First-principles data

- ZnSe (space group #160): DFT (r2SCAN) (remark: signs depend on the cell's orientation) optical-phonon contribution to the Pockels tensor element r33 -0.26 pm/V, optical-phonon contribution to the Pockels tensor element r13 0.21 pm/V, optical-phonon contribution to the Pockels tensor element r51 0.18 pm/V, optical-phonon contribution to the Pockels tensor element r22 -0.03 pm/V
- In7AlP8 (space group #216): r²SCAN and r²SCAN+rVV10 (remark: signs depend on the cell's orientation) optical-phonon contribution to the Pockels tensor element r41 -0.57 pm/V